Crystal	Symmetry	Functional	Remark	Energy of mixing ΔE_mix (reference states: CdAuSn and CdAuIn, both in space group F-43m) [meV atom⁻¹]
Cd4Au4InSn3	P-43m	r2SCAN	doubtful	0.066